We ran a search for surface states (r²SCAN) on In3Al2P5 (Imm2) (remark: may differ on a face or cut of like energy) and found that its theoretical portion of the bandgap spanned by surface states is 0.28 eV, its theoretical extent of occupied surface states into the band gap is 0.00 eV and its theoretical band gap narrowing due to unoccupied surface states is 0.28 eV.
We ran r2SCAN meta-GGA on the (21-31) face of Co3MnTa2 (R-3m) and found that its workfunction is 4.1 eV.